Simulation summary

PdHf₂H₂ in I4/mmm, #139; r2SCAN; mean atoms-in-molecules (AIM) charge on Hf 1.60 e; mean atoms-in-molecules (AIM) charge on Pd -1.67 e; mean atoms-in-molecules (AIM) charge on H -0.76 e
Rh₂LaB₂C in I4/mmm, #139; r2SCAN; mean atoms-in-molecules (AIM) charge on La 1.73 e; mean atoms-in-molecules (AIM) charge on Rh -0.44 e; mean atoms-in-molecules (AIM) charge on B 0.74 e; mean atoms-in-molecules (AIM) charge on C -2.34 e
Zn₄YCa in Immm, #71; r2SCAN; mean atoms-in-molecules (AIM) charge on Ca 1.37 e; mean atoms-in-molecules (AIM) charge on Y 1.62 e; mean atoms-in-molecules (AIM) charge on Zn -0.75 e
Zn₆Au₂Ca in P4/mmm, #123; r2SCAN; mean atoms-in-molecules (AIM) charge on Ca 1.46 e; mean atoms-in-molecules (AIM) charge on Au -1.03 e; mean atoms-in-molecules (AIM) charge on Zn 0.10 e
IrCuLa₂O₆ in C2/m, #12; r2SCAN+U; mean atoms-in-molecules (AIM) charge on La 2.15 e; mean atoms-in-molecules (AIM) charge on Cu 1.18 e; mean atoms-in-molecules (AIM) charge on Ir 1.72 e; mean atoms-in-molecules (AIM) charge on O -1.20 e
AuCu₂La₅ in I4/mcm, #140; r2SCAN; mean atoms-in-molecules (AIM) charge on La 0.93 e; mean atoms-in-molecules (AIM) charge on Cu -1.30 e; mean atoms-in-molecules (AIM) charge on Au -2.06 e
SnAu₄Mg₂ in C2/m, #12; r2SCAN; mean atoms-in-molecules (AIM) charge on Mg 1.64 e; mean atoms-in-molecules (AIM) charge on Au -0.94 e; mean atoms-in-molecules (AIM) charge on Sn 0.48 e
vacancy-ordered double perovskite Rb2ZrCl6 in Fm-3m; r2SCAN+rVV10; mean atoms-in-molecules (AIM) charge on Rb 0.89 e; mean atoms-in-molecules (AIM) charge on Zr 2.45 e; mean atoms-in-molecules (AIM) charge on Cl -0.70 e